Simulation summary

| crystal | space group | method | result |
|---|---|---|---|
| LiPd₆Te | I4/mmm | DFT (r2SCAN) | phonon-limited resistivity at 300 K along the most conductive direction (r2SCAN) 10.74 μΩ-cm |
| Ti₅Si₂C₃ MAX phase | - | DFT (r2SCAN) | phonon-limited resistivity at 300 K along the most conductive direction (r2SCAN) 14.18 μΩ-cm |
| NdAg8Zn4 | I4/mmm | DFT (r2SCAN) | phonon-limited resistivity at 300 K along the most conductive direction (r2SCAN) 15.24 μΩ-cm |
| Tb₅As₄S | I4/m | DFT (r2SCAN) | phonon-limited resistivity at 300 K along the most conductive direction (r2SCAN) 18.74 μΩ-cm |
| ordered Mg₀.₅Zn₀.₅Ga | P4/mmm | DFT (r2SCAN) | phonon-limited resistivity at 300 K along the most conductive direction (r2SCAN) 6.80 μΩ-cm; maximum-to-minimum directional resistivity ratio from the r²SCAN functional 1.18; electrical resistivity due to phonon scattering at 77 K, calculated with Ziman's formula and the r2SCAN functional 1.44 μΩ-cm; phonon-limited (1/ρ)(dρ/dT) at T = 300 K 0.347 % per K; τ_Drude (300 K, r2SCAN) 6.2 fs; intraband plasma energy at the r2SCAN level 10.46 eV |
| ZrRu₃C | Pm3̄m | DFT (r2SCAN) | phonon-limited resistivity at 300 K along the most conductive direction (r2SCAN) 11.53 μΩ-cm |
| Nb₃Rh | Pm3̄n | DFT (r2SCAN) | phonon-limited resistivity at 300 K along the most conductive direction (r2SCAN) 33.16 μΩ-cm; maximum-to-minimum directional resistivity ratio from the r²SCAN functional 1.00; electrical resistivity due to phonon scattering at 77 K, calculated with Ziman's formula and the r2SCAN functional 4.89 μΩ-cm; r2SCAN phonon-limited TCR at 300 K 0.364 % per K; τ_Drude (300 K, r2SCAN) 9.9 fs; intraband plasma energy at the r2SCAN level 3.87 eV |
| Ta6GaC4 | Cmcm | DFT (r2SCAN) | phonon-limited resistivity at 300 K along the most conductive direction (r2SCAN) 56.11 μΩ-cm |
| MgHf4N5 | I4/m | DFT (r2SCAN) | phonon-limited resistivity at 300 K along the most conductive direction (r2SCAN) 11.45 μΩ-cm |